First-principles data

Within r²SCAN, Nb2O5 (Amm2) is found to have a total magnetic moment per atom of 0.00 μB/atom.

Mg$_{4}$Hf$_{3}$TiRh$_{8}$ (Pm-3m) was studied in GGA-PBEsol, where its total magnetic moment per atom equals 0.00 μB/atom.